DFT results

| compound | space group | case | method | remark | result | expt. |
|---|---|---|---|---|---|---|
| monoclinic Ru₃MnO₈ | C2/m | ε_biax = -1.5% in the (001) plane | PET-OMat-S (machine-learned potential) | - | energy relative to the unstrained cell 4.078 meV/atom; mean in-plane stress, positive in tension -4.079 GPa | - |
| hexagonal Ag₃Au₃Sn₂ | P6̄m2 | - | DFT (PBEsol) | - | formation energy -0.07 eV/atom | - |
| orthorhombic Li₂VNbO₆ | Amm2 | - | AM05 | - | volume 13.3 Å³/atom | - |
| Mo4SSe6Te | Pm | - | GLLB-SC | doubtful | electron effective mass 0.56 m_e | - |
| Hf3MoC2N2 | P4mm | - | PW91 | - | calculated band gap 0.00 eV | - |
| trigonal AgYSe₂ | P3m1 | - | DFT (PBE) | - | formation energy -1.08 eV/atom | - |
| tetragonal ordered Na₀.₅Li₀.₅Cl | P4/mmm | - | DFT (PBEsol) | without LO-TO splitting | highest zone-center phonon 244 cm-1 | - |
| orthorhombic TiMo₃S₄Se₄ | Pmm2 | ε_biax = +3% in the (010) plane | rev-vdW-DF2 | - | volume 20.2 Å³/atom | - |
| C15 ZrMo2 | Fd-3m | - | DFT (PBE) | - | lattice constant a 7.605 Å; density 8.550 g/cm³; mean distance to the nearest neighbour 2.844 Å | a = 7.596 Å (C15), density 8605 kg/m³ (C15 Laves, polycrystal, theoretical density from lattice constant, XRD) |
| cubic TlLiTi₄O₈ | F4̄3m | - | MACE-MPA-0 (machine-learned potential) | - | shear modulus (Hill average) 25.67 GPa; Young's modulus (Hill average) 71.74 GPa; elastic constant C11 149.6 GPa; elastic constant C12 99.94 GPa; elastic constant C44 26.23 GPa | - |
| cubic BaSrHfSnO₆ | F4̄3m | - | revPBE | doubtful | hole mass (harmonic mean over directions) 1.255 m_e | - |
| tetragonal ordered Ge₂.₅Si₀.₅N₄ | I4̄ | ε_biax = +2% in the (001) plane | LAK | - | electron effective mass 0.27 m_e | - |
| cubic CuNi₂O₄ | Fd3̄m | ε_biax = +0.8% in the (001) plane | PW91 | doubtful | density of states within about 0.4 eV of the Fermi level 0.551 states/eV per atom | - |
| infinite-layer SrFeO₂ | - | spin-restricted | SCAN | - | density of states within about 0.4 eV of the Fermi level 0.964 states/eV per atom | - |
| trigonal Pb₃Si₅C₄ | P3m1 | - | DFT (PBE) | - | volume 17.9 Å³/atom | - |
| tetragonal ordered ZrGe₀.₅Si₀.₅O₄ | I4̄ | -2.4% axial strain in the [110] direction | DFT (PBE) | - | energy relative to the unstrained cell 5.741 meV/atom; uniaxial stress, positive in tension -7.152 GPa | - |